Simulation summary

We ran r²SCAN on TbCoSi in P4/nmm and found that its formation energy from the elements is -0.72 eV/atom.
We ran HSEsol on ordered Mg$_{0.25}$Zn$_{0.75}$Se in I$\bar{4}$2m and found that its formation energy from the elements is -0.99 eV/atom.